First-principles data

Formula & Space group & System & Functional & Result \\
\hline
IrB & - & (11$\bar{2}$0)-oriented film, thickness ≈ 14 Å & HSE06 & DOS within ~0.2 eV of E$_F$ 0.295 states/eV per atom \\
ZrNi$_5$B$_2$ & Immm & - & r2SCAN+SOC & DOS within ~0.2 eV of E$_F$ 0.412 states/eV per atom \\
(1 0 1) ThFe$_2$Ge$_2$ surface & I4/mmm & 3.8 Å thick & r²SCAN & DOS within ~0.2 eV of E$_F$ 0.489 states/eV per atom; spin polarisation in the vicinity of the Fermi level -23.13 %; maximum atom-resolved spin moment 2.585 μ_B \\
(11$\bar{2}$0) WC-type HfS surface & - & 11.7 Å thick & HSE06 & DOS within ~0.2 eV of E$_F$ 0.397 states/eV per atom \\